Task: estimate the G0W0@ωB97X-D3(BJ)//ωB97X-D3(BJ) result for gaseous IF (name: iodine monofluoride) (remark: not checked against measurements).
Answer: E<sub>B</sub> of occupied level 4 (numbered from the HOMO, degenerate levels grouped) 22.6 eV and E<sub>B</sub> of occupied level 5 (numbered from the HOMO, degenerate levels grouped) 36.6 eV